Computed values

[r2SCAN+rVV10] ScNbOSe₃ (space group P4₂/mmc, no. 131): density ρ = 5.02 g/cm^3, formation energy with respect to competing phases = 255 meV atom⁻¹, crystal binding energy relative to isolated atoms = 5.29 eV/atom, electronic density of states at the Fermi level N(EF) = 0.12 per eV per atom